Computed values

monoclinic BaNaO$_7$ScSi$_2$ (#11) by HSE06 -> lattice constant a 6.847 Å, lattice constant b 5.631 Å, lattice constant c 8.833 Å
tetragonal CaCo$_2$GeSi (#107), point defect N$_{\mathrm{i}}$ (q = 0), 25-atom supercell, elemental reference states by r²SCAN -> defect formation energy -0.07 eV
trigonal platinum monoboride (PtB) (#164), (10-10) facet, 15.9 Å slab by r2SCAN+SOC -> work function 5.50 eV
rhombohedral AsBa$_2$Pd$_6$Si (#166), (10-10) facet, 7.7 Å slab by PBEsol -> surface energy 1.09 J/m2
HgGaAlS3Se (P1) by DSH -> theoretical widest gap near the Fermi level 3.075 eV, theoretical gap between filled and empty levels 3.075 eV
monoclinic Fe$_5$MnNi$_6$ (#8) by r²SCAN -> volume 11.4 Å³/atom
L12 FeNi$_3$ (#221), point defect Rh$_{\mathrm{Ni}}$, 1/24 substitution by HSE06 -> density of states within about 0.4 eV of the Fermi level 0.225 states/eV per atom, spin polarisation near the Fermi level -4.98 %, largest spin moment on one atom 3.525 μB
rhombohedral CCrNNb (#160) by PET-OMat-S (machine-learned potential) -> energy of formation -0.44 eV/atom